When the reaction SiH2* → SiH* + H* (decomposition of an adsorbed fragment; the group's H moves to a surface Si atom that is bonded to its site) bridging neighbouring atoms of two dimers in one row (Si and Si) on otherwise clean Si(001)-2×1 at ε∥ = −3.0% (cell cross-section 2.22 nm² parallel to the surface) is calculated with transition-state theory on r2SCAN+rVV10 (remark: this method missed its lab check on barriers; a spin crossing wasn't calculated; a state with two lone dangling bonds may have a lower, spin-polarized form), the log k (base 10, s⁻¹), 400 °C is 5.7, the log k (base 10, s⁻¹), 600 °C is 7.4, the log k (base 10, s⁻¹), 800 °C is 8.4 and the log k (base 10, s⁻¹), 1000 °C is 9.2.

When the gas-phase reaction MoHBr4 → MoBr3 + HBr is calculated with transition-state theory on r2SCAN-D4//PBE0-D3(BJ) (remark: not checked against measurements; the products need a change of spin), the log10 of the HPL rate constant k∞ in s⁻¹ at 200 °C is -0.3, the log10 of the HPL rate constant k∞ in s⁻¹ at 300 °C is 2.2 and the log10 of the HPL rate constant k∞ in s⁻¹ at 400 °C is 4.0.

We ran rev-vdW-DF2 on N2 on Al/Rh-terminated RhAl(110) (remark: this method missed its lab check on binding energies) and found that its ΔG_ads (harmonic approximation, 200 °C, 10 Pa) is 0.54 eV, its ΔG_ads (harmonic approximation, 300 °C, 10 Pa) is 0.76 eV and its ΔG_ads (harmonic approximation, 400 °C, 10 Pa) is 0.97 eV.

We ran rev-vdW-DF2 on the reaction Cu(dmap)2* + O* → Cu(CH3N(CH3)CH2C(CH3)O)(dmap)* + OH* on Cu(111) (dmap: 1-dimethylamino-2-propoxide) (remark: this method missed its lab check) and found that its reaction barrier referenced to the separately adsorbed reactants is 0.83 eV.

When an isolated pair of neutral Si and Tc atoms (lowest electronic state found, head-on collision, by centre-of-mass energy) is calculated with scalar-relativistic LDA (remark: not checked against measurements), the distance of closest approach at 1000 eV is 0.521 Å and the distance of closest approach at 3000 eV is 0.3512 Å.

When gaseous Ru(MeCp)(dmpd)⁻ (doublet, rearranged, anion of: (2,4-dimethylpentadienyl)(methylcyclopentadienyl)ruthenium) is calculated with ωB97X-D3(BJ) (remark: the ion is at best metastable), the shortest Ru–C interatomic distance is 2.048 Å.

When the gas-phase dissociative electron attachment e⁻ + ClO2 → ClO + O⁻ is calculated with B2GP-PLYP-D3(BJ)//ωB97X-D3(BJ) (remark: not checked against measurements), the thermochemical threshold at 0 K is 1.11 eV.

When a single W adatom on α-cristobalite SiO2(101) with 4.9 Cl per nm² (adsorbed without reacting with the surface) is calculated with r2SCAN+rVV10 (remark: this method missed its lab check; rests on an intact structure that is metastable against reacting with the surface), the −E_ads, relative to the free atom (positive for stable adsorption) is 0.33 eV.

When the reaction Si-O + HCl → Si-Cl + H-O of one molecule with one Si-O bond in porous OSG low-k dielectric (SiCOH) with Si:CH3 = 3:2 (represented by Si27C18O45H54) (for one representative 1.62 Å Si–O bond, attacked Si coordinated by 3 O and 1 C, leaving O by 2 Si, Si–O–Si angle 141°) is calculated with r2SCAN+rVV10 (remark: the glass is a bond-switching model; rough, as the saddle's unstable mode wasn't resolved), the ZPE of the transition state minus that of the free gas and the empty glass is 0.11 eV.

When C2H5I⁻(g, loosely bound complex) → CH2ICH2(g) + H⁻(g) (parent molecule: iodoethane) is calculated with ωB97M-V//ωB97X-D3(BJ) (remark: not checked against measurements), the ΔE_diss(0 K) is 4.11 eV.

When atomic H on Pt(111) is calculated with rev-vdW-DF2, the shortest H–Pt bond length between adsorbate and surface is 1.86 Å.

We ran r2SCAN+rVV10 on a shorted capacitor of wurtzite Al0.67Sc0.33N (0001) on Ti-ended TiN(111) and under Al(111) (8 cation planes thick, ordered alloy with zigzag chains of the rarer cation, rock-salt TiN and fcc Al strained to fit the film, abrupt single-domain model, polarized toward the top interface) (remark: not checked against measurements; the bottom electrode is strained by up to 5.6%) and found that its polarisation perpendicular to the film for its central atomic structure at E = 0, relative to the h-BN-like layered phase is 108.9 μC cm⁻², its electric displacement field (D) at the film midplane is 110.3 μC cm⁻² and its out-of-plane strain ε33 at the film's midplane (reference: bulk at the same in-plane lattice) is 0.6 %.

When a surface O atom (bonded to 3 Al, and to Zr of the adsorbate; 1.7 Å below the adsorbate-free surface's top heavy atom) beside intact adsorbed ZrCl4 on amorphous Al2O3 with 7.2 F per nm² (coverage 0.90 per nm²) is calculated with r2SCAN ΔSCF on r2SCAN+rVV10 geometries (remark: its lab check passed, but had no case like this; one small patch, and a learned potential made the glass; the surface is metastable, as it has a lower form; a bond of the surface opens), the oxygen 1s ionisation energy referred to the adsorbate-free surface's vacuum level after calibration against a single measured line is 537.42 eV, the O 1s binding energy shift relative to the substrate peak is -0.30 eV, the initial-state component of the O 1s binding energy shift with respect to the substrate line is -0.04 eV and the final-state contribution to the O 1s core-level shift relative to the substrate peak is -0.26 eV.

When gaseous Mo(cod)(CO)⁺ (doublet, cation of: carbonyl(1,5-cyclooctadiene)molybdenum) is calculated with ωB97X-D3(BJ), the zero-point energy correction is 5.250 eV.

We ran LAK with a full core hole on r2SCAN geometries on an O atom (neighbours Ga at 1.88 Å (which has 4 O), Ga at 1.93 Å (5 O), Ga at 1.98 Å (5 O)) in amorphous In-Ga-O with In:Ga = 1:1 (melt-quench model no. 2, without defects, 1 eV smearing, energy calibration from the experimental ZnO peak position) (remark: such values missed their lab check; a learned potential made the glass) and found that its O K-edge absorption threshold (taken at a cross-section of 0.25 Mb) is 532.60 eV, its intensity-weighted mean energy of the O K-edge absorption (528–548 eV) is 538.67 eV, its O K-edge XAS peak position (1st of 3 peaks) is 535.0 eV, its hν at the 2nd of 3 O K-edge absorption maxima is 537.8 eV and its hν at O K-edge XAS peak 3 of 3 is 541.5 eV.

We ran r2SCAN+rVV10 on Hf0.5Zr0.5O2, polar orthorhombic phase (Pca21) (+3% biaxially strained (111) film, disorder represented by a single Hf16Zr16O64 SQS, concerted polarization flip via Pbcm as the oxygens pass between cations from one side of their plane to the other) and found that its average displacement of the anions with respect to the cations is 0.788 Å and its average dynamical charge per anion along the switching path is -2.04 e.